Calculated properties

We ran ωB97X-D3(BJ) on an intermediate in the gas-phase ligand-exchange reaction TaHI$_4$ + BH$_3$ → TaH$_2$I$_3$ + BH$_2$I (on the singlet surface, new bonds made with the old ones still present) and found that its Ta-I distance (bond that the reaction breaks) is 2.85 Å, its Ta-I Mayer bond order (bond that the reaction breaks) is 0.58, its B-H distance (bond that the reaction breaks) is 1.27 Å, its B-H Mayer bond order (bond that the reaction breaks) is 0.60, its Ta-H distance (bond that the reaction forms) is 1.96 Å and its Ta-H Mayer bond order (bond that the reaction forms) is 0.33.
We ran ωB97X-D3(BJ) on an intermediate in the gas-phase ligand-exchange reaction TaI$_5$ + TiCl$_4$ → TaClI$_4$ + TiCl$_3$I (on the singlet surface, new bonds made with the old ones still present) and found that its Ta-I distance (bond that the reaction breaks) is 2.79 Å, its Ta-I Mayer bond order (bond that the reaction breaks) is 0.78, its Ti-Cl distance (bond that the reaction breaks) is 2.56 Å, its Ti-Cl Mayer bond order (bond that the reaction breaks) is 0.47, its Ta-Cl distance (bond that the reaction forms) is 2.45 Å and its Ta-Cl Mayer bond order (bond that the reaction forms) is 0.74.
When the reactant complex (RC) for the insertion reaction TaI$_5$ + SiHCl → Ta(SiHClI)I$_4$ in the gas phase (S = 0) is calculated with ωB97X-D3(BJ), the Ta-I distance (bond that the reaction breaks) is 2.82 Å, the Ta-I Mayer bond order (bond that the reaction breaks) is 0.69, the Ta-Si distance (bond that the reaction forms) is 3.26 Å, the Ta-Si Mayer bond order (bond that the reaction forms) is 0.23, the Si-I distance (bond that the reaction forms) is 2.64 Å and the Si-I Mayer bond order (bond that the reaction forms) is 0.74.